Computed values

## TiN(111), with a full layer of O in the places of the next N, and H on one O in three, inhibitor layer of 3-hexyne (bound by hexyne + H* → C6H11*), 1.62 nm² cell
rev-vdW-DF2//r2SCAN+rVV10 results
remark: r2SCAN+rVV10 missed its lab check on layers' densities and losses
differential adsorption reaction energy per molecule, 0 → 0.6 molecules/nm² (negative = exothermic): -1.33 eV

## amorphous HfO2 surface with an OH density of 6.7 nm⁻², tetrakis(dimethylamido)hafnium adsorbed on a full inhibitor layer of octylphosphonic acid (bound by OctPO3H2 + OH* → PC8H17O3* + H* + H2O; 5.0 per nm²), less one molecule per cell,, 1.19 nm² surface unit cell
transition-state theory on rev-vdW-DF2//r2SCAN+rVV10 results
remark: not checked against measurements; one patch of a glass that a learned potential made; the reference layer relaxed to a lower form; with estimated vibrations
log10 of the rate coefficient for molecular desorption in s⁻¹ at 150 °C: 12.4

## (2×1)-O/W(110) with 1/2 ML of O at 3-fold sites, reaction MoCl5 → MoCl4* + Cl* at a full inhibitor layer of butanethiol (bound by BuSH → C4H9S* + ½ H2; 5.3 per nm²), less one molecule per cell,, 1.70 nm² surface unit cell
r2SCAN+rVV10 results
remark: not checked against measurements; an unconfirmed saddle; the reference layer relaxed to a lower form
TS energy relative to separated reactants: -1.13 eV
transition-state destabilization by the inhibitor (positive if raised), inhibited minus uninhibited surface at their respective best sites: 1.24 eV

## amorphous SiO2 surface with an OH density of 4.1 nm⁻², reaction O-H* + HfCl4 → O-HfCl3* + HCl at a full inhibitor layer of (dimethylamino)dimethyl(octyl)silane (bound by SiMe2(nOct)(NMe2) + H* → SiC10H23* + C2H7N; 2.8 per nm²), less one molecule per cell,, 1.45 nm² surface unit cell
r2SCAN+rVV10 results
remark: an unconfirmed saddle; one patch of a glass that a learned potential made; the reference layer relaxed to a lower form; the slab has a lower form
reacting H–Cl bond distance at the saddle point: 1.37 Å
reacting Hf–O bond distance at the saddle point: 2.02 Å
reacting O–H bond distance at the saddle point: 1.57 Å
reacting Hf–Cl bond distance at the saddle point: 2.89 Å

## Ru(10-10) (clean surface), tetrakis(dimethylamido)hafnium adsorbed on a full inhibitor layer of aniline (bound by aniline → C6H6N* + ½ H2; 3.3 per nm²), less one molecule per cell,, 0.92 nm² surface unit cell
r2SCAN+rVV10 results
remark: crowded by its periodic images; r2SCAN+rVV10's magnetism here may be an artefact
closest approach of the molecule's N to any inhibitor H atom: 2.39 Å
vertical distance of the precursor's Hf above the undisturbed layer's highest heavy atom: 3.0 Å
Q_Bader(adsorbate): 0.04 e